Calculated properties

r2SCAN gives SrMgSbH (P3m1, no. 156) a calculated bandgap of 1.89 eV.
HSE06 predicts that Tl$_{5}$BiO$_{4}$ (C2/m, no. 12) has a calculated bandgap of 0.24 eV.